DFT results

We ran HSE06@PBE on a freestanding sheet of Sn2SbPCl2 (lattice fixed to that of Sn2AsPCl2) (remark: doubtful) and found that its valence band maximum below the vacuum level is 5.09 eV.

We ran r2SCAN0 on a freestanding sheet of MnBr2 (manganese(II) bromide) (in-plane εxx = εyy = +1.5%) and found that its valence band maximum below the vacuum level is 8.15 eV.

When a freestanding sheet of MoO3 (molybdenum trioxide) (in-plane εxx = εyy = -1.2%) is calculated with GGA-PBE, the valence band maximum below the vacuum level is 8.42 eV.

When a sheet of CdPbO2 is calculated with HSE (remark: doubtful), the valence band maximum below the vacuum level is 4.66 eV.

When a sheet of BiSbSe3 (-1% biaxial strain in its plane) is calculated with r²SCAN (remark: doubtful), the valence band maximum below the vacuum level is 5.78 eV.

We ran GGA-PBE on a freestanding sheet of HfZrSn4S12 and found that its valence band maximum below the vacuum level is 6.66 eV.

We ran r²SCAN on a freestanding sheet of Bi2Te3 (bismuth telluride) and found that its valence band maximum below the vacuum level is 5.68 eV.

When a freestanding sheet of SnSSe (uniaxially strained by -2.4% along a shortest lattice vector) is calculated with HSE06@PBE (remark: doubtful), the valence band maximum below the vacuum level is 6.67 eV.

When a sheet of GaTe is calculated with LAK, the valence band maximum below the vacuum level is 5.45 eV.

When a sheet of WSeTe (+4.8% biaxial strain in its plane) is calculated with GGA-PBEsol (remark: doubtful), the valence band maximum below the vacuum level is 5.29 eV.

When a freestanding sheet of ordered PbS0.5Se0.5 (ε = +4% along the shortest lattice translation, zero transverse strain) is calculated with HSEsol (remark: doubtful), the valence band maximum below the vacuum level is 4.89 eV.

When a sheet of PtZrTiS6 (on the lattice of HfZrTiS6) is calculated with r²SCAN, the valence band maximum below the vacuum level is 6.68 eV.